Compound & Space group & Case & Method & Remark & Result \\
\hline
CsK2Cu3Sb2 & R-3m & neutral Sb vacancy, 32-atom cell & r²SCAN & doubtful: the moment doesn't fit the electron count, so bands are partly filled on this k-mesh & total magnetic moment per cell 0.720 Bohr magnetons; maximum site-projected spin moment 0.022 Bohr magnetons \\
monoclinic Y2O3 & C2/m & Si incorporated on the O sublattice (site 3 of 5), substitution level 1/27 & r²SCAN+D3(BJ)-ATM & - & total magnetic moment per cell 2 Bohr magnetons; maximum site-projected spin moment 0.793 Bohr magnetons \\
LiNbO3-type MgTiO3 & - & Mn incorporated on the Ti sublattice, x_Mn = 25% & PBEsol & - & total magnetic moment per cell 3 Bohr magnetons; maximum site-projected spin moment 2.432 Bohr magnetons \\
Cs2MoF6 & P-3m1 & Ba incorporated on the Cs sublattice, substitution level 1/6 & r²SCAN & - & total magnetic moment per cell 7 Bohr magnetons \\
ZnNiGaO4 & Imma & Cd incorporated on the Zn sublattice, substitution level 1/4 & HSE06 & - & total magnetic moment per cell 4 Bohr magnetons; maximum site-projected spin moment 0.888 Bohr magnetons \\
InGa3Se4 & Pmm2 & P incorporated on the Se sublattice (site 2 of 4), substitution level 1/16 & N12 & doubtful: the moment doesn't fit the electron count, so bands are partly filled on this k-mesh & total magnetic moment per cell 0.564 Bohr magnetons; maximum site-projected spin moment 0.106 Bohr magnetons \\
double perovskite Ca2AlNbO6 & - & neutral missing Nb atom, periodic cell with 40 atoms & r²SCAN & - & total magnetic moment per cell 5 Bohr magnetons; maximum site-projected spin moment 0.663 Bohr magnetons \\
IrCoGa2 & Fm-3m & neutral Ir-on-Ga antisite, 32-atom cell & r²SCAN & doubtful & total magnetic moment per cell 10.28 Bohr magnetons \\
SrCuSF & P4/nmm & Se substituting for F, 1 in 8 & SCAN+rVV10 & doubtful & total magnetic moment per cell 0.915 Bohr magnetons; maximum site-projected spin moment 0.108 Bohr magnetons \\
In5AlP3As3 & P1 & neutral native P interstitial, periodic cell with 24 atoms & PBEsol & doubtful & total magnetic moment per cell 0.331 Bohr magnetons; maximum site-projected spin moment 0.058 Bohr magnetons \\
ZnAl2O4 spinel & Fd-3m & Nb incorporated on the Al sublattice, substitution level 1/8 & r²SCAN & - & total magnetic moment per cell 2 Bohr magnetons; maximum site-projected spin moment 1.472 Bohr magnetons \\
Rb2N3I & P4/mbm & Se substituting for N (5-fold site), 1 in 12 & TASK & - & total magnetic moment per cell 0.999 Bohr magnetons; maximum site-projected spin moment 0.331 Bohr magnetons \\
Hf2MoO6 & P-1 & vanadium incorporated on the Mo sublattice, substitution level 1/4 & PBEsol & - & total magnetic moment per cell 7 Bohr magnetons; maximum site-projected spin moment 1.355 Bohr magnetons \\
MgCu2SiS3Se & Cm & Br incorporated on the S sublattice (site 2 of 2), substitution level 1/12 & TASK & - & total magnetic moment per cell 0.994 Bohr magnetons; maximum site-projected spin moment 0.315 Bohr magnetons \\
Cd3Zn2S5 & R3m & P incorporated on the S sublattice (site 5 of 5), x_P = 5% & DD-PBE0 & doubtful & total magnetic moment per cell 0.000 Bohr magnetons; maximum site-projected spin moment 0.000 Bohr magnetons \\
titanite-type CaGe2O5 & C2/c & Co incorporated on the Ca sublattice, substitution level 1/4 & r²SCAN+rVV10 & - & total magnetic moment per cell 3 Bohr magnetons; maximum site-projected spin moment 2.645 Bohr magnetons \\